First-principles data

According to RPBE, the SiCO4(110) surface (C2221) (4.5 Å thick layer) has an electron affinity of 1.41 eV.
According to r²SCAN0, ordered RuGe0.75Si0.25 (R3) (remark: doubtful) has a theoretical widest gap near the Fermi level of 1.530 eV and a theoretical gap between filled and empty levels of 1.530 eV.
At the r²SCAN+D3(BJ)-ATM level, Ag8SO3 (F-43m) shows a mean electron mass of 0.44 m_e.
At the PET-OMAD-S (machine-learned potential) level, Mo3InTe3 (P63/m) shows a bulk modulus of 37 GPa.
At the LDA level, the SnCd2Te3(100) surface (I4/mmm) (8.8 Å thick layer) shows an ionization energy of 5.00 eV.
According to r²SCAN, SnCSi22 (Amm2) has a mean electron mass of 0.27 m_e.
According to GGA-PBEsol, the (001) surface of SnGeO4 (I41/a) (10.7 Å film) has a surface energy of 0.67 J/m2.
According to GGA-PBEsol, a neutral missing In atom (VIn) (site 2 of 2) in ScInAlN3 (P-3m1) (48-atom supercell) has a theoretical widest gap near the Fermi level of 1.687 eV and a theoretical gap between filled and empty levels of 0.000 eV.
At the PBE+D3(BJ) level, a 2D sheet of GeSSe (P2/m) (4 layers thick) shows a work function of 5.66 eV.
According to r²SCAN, the (110) surface of zinc-blende ZnSe (F-43m) (8.0 Å film) has an ionization energy of 5.99 eV. As measured, it has an ionisation energy of 6.82 eV ((110) face, photothreshold).
According to revPBE, the ferroelectric orthorhombic HfO2(100) surface (10.4 Å thick layer) (remark: doubtful: the cells may differ in a second way, such as a distortion that only some of them made, so their differences needn't come from the stated change) has an electron affinity of 2.91 eV. Experiment gives HfO2 (phase not stated) an electron affinity of 2.7 eV.
According to PBE+D3(BJ), a 2D sheet of Hf2As2BrI (Pmm2) (2 layers thick) has a theoretical band gap of 0.00 eV.
According to HSE06@PBE, InP has a theoretical band gap of 1.08 eV. Experimentally, it has a band gap of 1.41 eV.
At the GGA-PBEsol level, the (10-10) surface of TaN (P-62m) (10.5 Å film) shows a density of states within about 0.2 eV of the Fermi level of 0.436 states/eV per atom.
According to EAM (force field), the TiMo(100) surface (Cmmm) (6.3 Å thick layer) has a surface energy of 2.02 J/m2.
At the r²SCAN level, the neutral As self-interstitial (As_i) in ordered GaAs0.5Sb0.5 (P3m1) (36-atom supercell) shows a largest shift of a host atom of 1.338 Å.
At the PET-MAD-S 1.6 (machine-learned potential) level, LaPdRuSn2 (I-4m2) shows a shear modulus (Hill average) of 11.08 GPa, a Young's modulus (Hill average) of 31.88 GPa, an elastic constant C11 of 87.83 GPa, an elastic constant C12 of 84.43 GPa, an elastic constant C13 of 79.47 GPa and an elastic constant C33 of 119.2 GPa.
According to HSEsol, the (11-20) surface of InAlO3 (R3m) (9.8 Å film) has a theoretical band gap of 2.71 eV.
At the GGA-PBE level, Ge substituting for As (site 1 of 2) in Al5PAs2Sb2 (P1) (1 in 6) shows a theoretical widest gap near the Fermi level of 0.822 eV and a theoretical gap between filled and empty levels of 0.000 eV.
At the GGA-PBE level, Pt3Ag2Au (P4/mmm) (remark: doubtful: it includes the strain energy of another functional's geometry) shows an energy of mixing from PtAu and PtAg in the P4/mmm structure of -22.50 meV/atom.
According to PBE+D3(BJ), PtPdS4 (P2/m) has a lattice constant a of 4.553 Å, a lattice constant b of 3.574 Å, a lattice constant c of 6.204 Å, a density of 7.069 g/cm³, a mean distance to the nearest neighbour of 2.387 Å and a β of the conventional cell of 90.16 °.
At the HSE level, a 2D sheet of CuCl (P42/ncm) (4 layers thick) shows an electron affinity of 3.05 eV.
According to PBE+D3(BJ), a (110)-cut slab of Ge2N2O (thickness t ≈ 9 Å) has a theoretical band gap of 1.69 eV.
At the GGA-PBEsol level, the MgZrRuGa(110) surface (F-43m) (9.1 Å thick layer) shows a work function of 3.59 eV.
According to GGA-PBE, Sn2Si6GeC7 (Imm2) has a theoretical band gap of 0.00 eV.
At the r²SCAN level, a C-for-N substitution (CN) (site 2 of 2) in B3N2P (P3m1) (1 out of 8) (remark: doubtful) shows a substitution energy of 1.01 eV.
According to GGA-PBE, the beta-TaNO(001) surface (P21/c) (7.7 Å thick layer) has a surface energy of 1.57 J/m2.
According to PET-MAD-S 1.6 (machine-learned potential), a neutral missing Al atom (VAl) (4-fold site) in BaAl4 (I4/mmm) (+1.5% biaxial (001) strain, 25-atom supercell, Al-rich conditions) has a defect formation energy of 1.37 eV.
According to PET-OMat-S (machine-learned potential), Ti4Fe3Co (Im-3m) has an energy of formation of -0.41 eV/atom.
According to GGA-PBEsol, rock-salt KF has a highest zone-centre vibration of the computed cell of 200.6 cm⁻¹.
At the rev-vdW-DF2 level, a S-for-Se substitution (SSe) (next to 3 Mo) in TaMoSe4 (P-6m2) (1 out of 16) shows a substitution energy of -0.43 eV.
At the MEAM (force field) level, the CoNi6(100) surface (C2/m) (9.9 Å thick layer) shows a surface energy of 1.89 J/m2.